DFT results

| Compound | Space group | Case | Theory | Result |
|---|---|---|---|---|
| cadmium(II) oxide | P3m1 | - | r²SCAN | first moment of the normalized cadmium partial phonon density of states 119 cm⁻¹; first moment of the normalized oxygen partial phonon density of states 390 cm⁻¹ |
| Ca3 In2 P4 | Pnnm | - | r2SCAN + SOC | intrinsic carrier density at 600 K 5.8e+14 cm⁻³; intrinsic carrier density at 900 K 5.3e+16 cm⁻³ |
| B9 Ba3 In1 O18 | P63/m | mobile holes (h⁺) | r2SCAN + SOC | peak relaxation-time-normalized power factor at 300 K 8.2 ×10¹⁰ W/(m K² s); peak relaxation-time-normalized power factor at 600 K 11 ×10¹⁰ W/(m K² s); peak relaxation-time-normalized power factor at 900 K 13 ×10¹⁰ W/(m K² s) |
| samarium oxysulfide | P-3m1 | evaluated at temperature T = 300 K | r²SCAN | single-grain lattice thermal conductivity κl (a axis, 100 nm grain) 9.5 W/m·K; κL along b in a single 100 nm grain 9.5 W/m·K; c-axis lattice thermal conductivity of a single 100 nm grain 4.8 W/m·K |